First-principles data

At the r2SCAN+rVV10 with HSE06 band edges level, Tl substituting for Pb in beta-PbO [Pbcm] (in the growth environment that most promotes this defect) shows a defect formation energy of the +1 charge state for EF at the valence band edge of -0.05 eV, a defect formation energy of the 0 charge state for EF at the valence band edge of 0.80 eV and a defect formation energy of the -1 charge state for EF at the valence band edge of 1.74 eV. At the r2SCAN+rVV10 with HSE06 band edges level, N on S's site in β-GaS [P63/mmc] (in the growth that favours it most) shows a defect formation energy of the 0 charge state for EF at the valence band edge of 2.09 eV and a defect formation energy of the -1 charge state for EF at the valence band edge of 2.67 eV. At the r2SCAN+rVV10 with HSE06 band edges level, Fe substituting for Ge in Ba₂GeTe₂Se₂ [P2₁/m] (in the growth environment that most promotes this defect) shows a defect formation energy of the +1 charge state for EF at the valence band edge of 0.50 eV, a defect formation energy of the 0 charge state for EF at the valence band edge of 0.38 eV, a defect formation energy of the -1 charge state for EF at the valence band edge of 0.94 eV and a defect formation energy of the -4 charge state for EF at the valence band edge of 6.00 eV. According to r2SCAN with HSE06 band edges, a La-on-Pd antisite defect in La₂ZnPdO₆ [P2₁/c] (in equilibrium with the competing phases the host would decompose into) has a defect formation energy of the +1 charge state for EF at the valence band edge of 4.03 eV, a defect formation energy of the 0 charge state for EF at the valence band edge of 4.25 eV and a defect formation energy of the -1 charge state for EF at the valence band edge of 4.88 eV. At the r2SCAN+rVV10 with HSE06 band edges level, Cr substituting for Mg in Ba₂MgBiSb [Cmc2₁] (in the growth environment that most promotes this defect) shows a defect formation energy of the +3 charge state for EF at the valence band edge of 1.84 eV, a defect formation energy of the +2 charge state for EF at the valence band edge of 1.17 eV, a defect formation energy of the +1 charge state for EF at the valence band edge of 0.97 eV, a defect formation energy of the 0 charge state for EF at the valence band edge of 1.14 eV and a defect formation energy of the -1 charge state for EF at the valence band edge of 1.68 eV. At the r2SCAN with HSE06 band edges level, F on O's site in CaGeSiO5 [C2/c] (site 4e at 0 0.07 0.25, in the growth that favours it most) shows a defect formation energy of the +1 charge state for EF at the valence band edge of -2.31 eV and a defect formation energy of the -1 charge state for EF at the valence band edge of 7.09 eV. At the r2SCAN with HSE06 band edges level, B on Sn's site in half-Heusler ScAuSn [F-43m] (in the growth that favours it most) shows a defect formation energy of the +1 charge state for EF at the valence band edge of 4.07 eV, a defect formation energy of the 0 charge state for EF at the valence band edge of 3.53 eV and a defect formation energy of the -1 charge state for EF at the valence band edge of 3.56 eV. At the r2SCAN with HSE06 band edges level, Al on Zn's site in SrZn2O3 [Immm] (in the growth that favours it most) shows a defect formation energy of the +1 charge state for EF at the valence band edge of -1.96 eV and a defect formation energy of the 0 charge state for EF at the valence band edge of 1.01 eV. At the r2SCAN with HSE06 band edges level, F on O's site in TlCd(NO2)3 [R3] (site 9b at 0.0 0.77 0.29, in equilibrium with the phases into which the crystal would decompose) (remark: further charges may be stable) shows a defect formation energy of the +1 charge state for EF at the valence band edge of 0.80 eV and a defect formation energy of the 0 charge state for EF at the valence band edge of 1.86 eV. At the r2SCAN with HSE06 band edges level, S on Se's site in pyrite-type MgSe2 [Pa-3] (in the growth that favours it most) shows a defect formation energy of the 0 charge state for EF at the valence band edge of 0.30 eV, a defect formation energy of the -1 charge state for EF at the valence band edge of 2.43 eV and a defect formation energy of the -2 charge state for EF at the valence band edge of 4.83 eV. At the r2SCAN with HSE06 band edges level, H on O's site in HfZrO4 [P21] (site 2a at 0.43 0.14 0.37, in the growth that favours it most) (remark: further charges may be stable) shows a defect formation energy of the +1 charge state for EF at the valence band edge of -3.49 eV, a defect formation energy of the 0 charge state for EF at the valence band edge of 1.34 eV and a defect formation energy of the -1 charge state for EF at the valence band edge of 6.17 eV. According to r2SCAN with HSE06 band edges, interstitial H in Ca₂Al₂O₅ [Fmmm] (in the growth environment that most promotes this defect) has a defect formation energy of the +1 charge state for EF at the valence band edge of -1.06 eV and a defect formation energy of the -1 charge state for EF at the valence band edge of 4.79 eV. According to r2SCAN+rVV10 with HSE06 band edges, interstitial H in InGa₂Te₃ [C2/m] (in the growth environment that most promotes this defect) has a defect formation energy of the +1 charge state for EF at the valence band edge of 0.73 eV, a defect formation energy of the 0 charge state for EF at the valence band edge of 2.13 eV and a defect formation energy of the -1 charge state for EF at the valence band edge of 2.57 eV. At the r2SCAN with HSE06 band edges level, N on S's site in Cu2ZnSiSe2S2 [C2] (in the growth that favours it most) (remark: further charges may be stable) shows a defect formation energy of the 0 charge state for EF at the valence band edge of 2.67 eV and a defect formation energy of the -1 charge state for EF at the valence band edge of 3.25 eV. At the r2SCAN+rVV10 with HSE06 band edges level, In substituting for Cd in ordered Mg₀.₅Cd₀.₅GeAs₂ [I-4] (in the growth environment that most promotes this defect) shows a defect formation energy of the +1 charge state for EF at the valence band edge of -0.34 eV and a defect formation energy of the 0 charge state for EF at the valence band edge of 0.76 eV. According to r2SCAN with HSE06 band edges, F substituting for Se in Cu₂CdGeSeS₃ [Cm] (in the growth environment that most promotes this defect) (remark: further charges may be stable) has a defect formation energy of the +1 charge state for EF at the valence band edge of 0.47 eV and a defect formation energy of the -1 charge state for EF at the valence band edge of 2.39 eV.